Calculated properties

crystal, system, functional, remark, Cl-C separation at the saddle point (bond broken in the reaction) [angstrom], lower-bound estimate of the imaginary harmonic frequency at the transition state [cm^-1]
bare monoclinic HfO2(-111), "etch step CCl4(g) → CCl3 (near the surface, with no covalent bond to it) + Cl (on 1 Hf), where the CCl3 is held as a cation (CCl4 breaking its C-Cl bond), 1.31 nm² cell", r²SCAN+rVV10, the saddle may be that of another motion, 2.91, 28
clean anatase TiO2 (001) slab, "etch step CH3Cl(g) → CH3 (on 1 O) + Cl (on 1 Ti) (CH3Cl breaking its C-Cl bond), surface unit cell of 1.28 nm²", r²SCAN+rVV10, -, 2.22, 491